{"formula": "Pb2BiTaO6", "sg": "P4/mmm", "xc": "DFT (PBEsol)", "D(E) averaged from about 0.2 eV below to about 0.2 eV above EF [states/eV per atom]": 0.196}
{"formula": "Co3Sr", "sg": "R-3m", "xc": "r2SCAN meta-GGA", "D(E) averaged from about 0.2 eV below to about 0.2 eV above EF [states/eV per atom]": 0.501, "average Fermi velocity [10⁵ m/s]": 5.067, "spin polarisation of the electronic states near the Fermi level [%]": -34.39, "maximum local spin moment [Bohr magnetons]": 1.820}
{"formula": "AuCrMg2N", "sg": "P4/mmm", "xc": "PBEsol+SOC", "remark": "not the ground state", "D(E) averaged from about 0.2 eV below to about 0.2 eV above EF [states/eV per atom]": 0.534, "maximum local spin moment [Bohr magnetons]": 2.389, "maximum magnitude of the site-projected orbital moment [Bohr magnetons]": 0.026}
{"formula": "Ni7Pd", "sg": "P-6m2", "xc": "BEEF-vdW", "D(E) averaged from about 0.2 eV below to about 0.2 eV above EF [states/eV per atom]": 1.987, "spin polarisation of the electronic states near the Fermi level [%]": -83.95, "maximum local spin moment [Bohr magnetons]": 0.664}
{"formula": "HoCo3B2", "sg": "P6/mmm", "xc": "HSE06 hybrid DFT", "remark": "doubtful", "D(E) averaged from about 0.2 eV below to about 0.2 eV above EF [states/eV per atom]": 0.692, "spin polarisation of the electronic states near the Fermi level [%]": -73.64}
{"formula": "Pb3Si2Sn5", "sg": "Imm2", "case": "(010)-plane biaxial strain: -4.5%, cell clamped out of plane", "xc": "SCAN", "D(E) averaged from about 0.2 eV below to about 0.2 eV above EF [states/eV per atom]": 0.099, "E_strained − E_unstrained [meV atom⁻¹]": 47.52, "mean biaxial stress (tension positive) [GPa]": -5.517}
{"formula": "Ag5CoSn2", "sg": "R3m", "xc": "HSE06 hybrid DFT", "D(E) averaged from about 0.2 eV below to about 0.2 eV above EF [states/eV per atom]": 0.203, "spin polarisation of the electronic states near the Fermi level [%]": -3.44, "maximum local spin moment [Bohr magnetons]": 2.055}
{"formula": "Co4Ga", "sg": "I4/m", "xc": "optB88-vdW+SOC", "D(E) averaged from about 0.2 eV below to about 0.2 eV above EF [states/eV per atom]": 1.378, "maximum local spin moment [Bohr magnetons]": 1.261, "maximum magnitude of the site-projected orbital moment [Bohr magnetons]": 0.066}
{"formula": "Sr2Ca3Ni2", "sg": "C2/m", "case": "on the lattice of Sr2Ca3Pt2", "xc": "DFT-LDA", "D(E) averaged from about 0.2 eV below to about 0.2 eV above EF [states/eV per atom]": 0.449}
{"formula": "AgAu5In2", "sg": "Pmm2", "xc": "r2SCAN-L", "D(E) averaged from about 0.2 eV below to about 0.2 eV above EF [states/eV per atom]": 0.312}
{"formula": "N5Ti4", "sg": "I4/m", "xc": "MVS", "D(E) averaged from about 0.2 eV below to about 0.2 eV above EF [states/eV per atom]": 0.229}
{"formula": "CrP8V", "sg": "C2", "case": "lattice parameters set to TiCrP8 values", "xc": "MS-PBEl", "D(E) averaged from about 0.2 eV below to about 0.2 eV above EF [states/eV per atom]": 0.410, "spin polarisation of the electronic states near the Fermi level [%]": -8.28, "maximum local spin moment [Bohr magnetons]": 1.082}